Calculated properties

| Compound | Symmetry | System | Theory | Remark | Result |
|---|---|---|---|---|---|
| MgAuP | P3m1 | neutral Mg-on-Au antisite (Mg_Au) (3-fold site), relative to the pure elements, supercell of 24 atoms | HSE06 | doubtful: it includes the strain energy of another functional's geometry | defect formation energy -0.54 eV |
| CaMgNbN3 | C2 | - | HSE06 | doubtful: it includes the strain energy of another functional's geometry | energy of formation -1.14 eV/atom |
| Al₂SiSe | I4̄2d | - | r2SCAN | - | hole mass (harmonic mean over directions) 0.565 m_e |
| Ag₂Te₂Se (100) | C2/m | 13.8 Å thick layer | HSE06 | doubtful: it includes the strain energy of another functional's geometry | surface energy 0.24 J/m2 |
| HfZrBiSb | - | (112̄0) surface slab, thickness ≈ 10 Å | PBEsol | - | computed band gap 0.00 eV |
| RhNi (100) | I4₁/amd | 5.4 Å thick layer | HSE06 | - | density of states within about 0.2 eV of the Fermi level 0.337 states/eV per atom; spin polarisation near the Fermi level -45.71 %; largest spin moment on one atom 1.196 μB |
| BaCaMnTe3 | Cmcm | neutral Ca-on-Ba antisite, 36-atom cell | r²SCAN+rVV10 | not the ground state | net spin moment of the cell 30 μB; largest spin moment on one atom 4.459 μB |
| VMn₂As | Fm3̄m | - | PET-OMat-S (machine-learned potential) | - | lowest optical phonon at the zone centre (negative if imaginary) 167.4 cm⁻¹ |
| Ti6Rh7Al16 | Fm-3m | - | HSEsol | - | density of states within about 0.4 eV of the Fermi level 0.393 states/eV per atom |
| Y₂Pd₆Si | R3̄m | - | PBEsol | - | energy of formation -0.91 eV/atom |
| Sc₅FeZn₄ (110) | P4/mmm | 9.1 Å thick layer | PBEsol | - | work function 3.78 eV |
| Ba₂SnBiO₆ | Fm3̄m | Sn-site As (As_Sn), 1 out of 4 | HISS | - | density of states within about 0.4 eV of the Fermi level 0.062 states/eV per atom |
| PbSnS₂ (100) | Pmmn | 4.1 Å thick layer | HSE06 | - | computed smallest direct gap 2.312 eV |
| MoNi₇ | Fm3̄m | Mo-site Ta (Ta_Mo), 1 out of 4 | r2SCAN | - | lattice constant a 7.089 Å; mean distance from the doped site to its 12 nearest neighbours 2.524 Å; change in volume per atom 0.469 % |
| ThPt₂ | I4/mmm | - | PET-MAD-S 1.6 (machine-learned potential) | - | energy of formation -1.34 eV/atom |
| ordered ZnSiP₀.₅Sb₁.₅ | C2 | - | PBEsol+D3(BJ) | - | mean electron mass 0.20 m_e |